Computed values

1. α-cristobalite SiO2(101) with 4.9 single silanols per nm², band of the Si-O stretch of OH bonded to Si (mixed with the motion of the slab's own bonds; 5 modes per cell) at the reacting site after the step O-SiMe3* + Al2Me6 → O-Al2Me5* + SiMe4 (earlier: SiMe3(NMe2) binds at O-H and loses NMe2 as HNMe2), 1.6 nm² cell: PBEsol (remark: not checked against measurements; the product may have lower forms; rough, from few k-points) infrared intensity per cell, sum of the two in-plane polarizations 240 km/mol